Simulation summary

We ran rev-vdW-DF2 on ordered HfTa0.5Nb0.5Ge (P-4m2) and found that its average volume per atom is 18.4 A^3/atom.

When Mn3Si2W3 (R32) is calculated with AM05, the average volume per atom is 12.6 A^3/atom.